CuPt-ordered GaP0.5As0.5, (11-20) slab, 6.0 Å thin film
functional: PBE+D3
calculated E_gap: 0.42 eV
lab value: bulk GaP0.5As0.5 (alloy, F-43m): band gap 2.05 eV

rhombohedral graphite (C) [R-3m], sheet, 4 layers
functional: HSE06 hybrid DFT
calculated E_gap: 0.00 eV
lab value: C (graphene): band gap 0.0 eV (monolayer, large-area graphene, zero-gap)

AlVC2 [R3m, No. 160]
functional: r2SCAN meta-GGA
calculated E_gap: 0.92 eV

PtSSe [C2/m, No. 12], Sb substitutional on Pt (next to 2 S and 4 Se), 25% Sb doping
functional: DFT (PBE)
remark: doubtful
electronic density of states near the Fermi level (within about 0.4 eV): 0.304 states/eV per atom

W, (001) film, about 14 Å thick
functional: r2SCAN meta-GGA
electronic density of states near the Fermi level (within about 0.2 eV): 0.730 states/eV per atom

rock-salt PbSe [Fm-3m, No. 225], (1 1 0) slab, 15.4 Å thin film
functional: SCAN
E_vac − E_VBM: 4.70 eV

ordered ZnSe0.5Te0.5 [P3m1, No. 156], (11-20) slab, 6.2 Å thin film
functional: PET-MAD-S 1.6 (machine-learned potential)
surface energy: 0.34 J m⁻²

LiC [Immm, No. 71], (0 1 0) slab, 7.2 Å thin film
functional: HSE06@PBE
electron affinity χ: 3.21 eV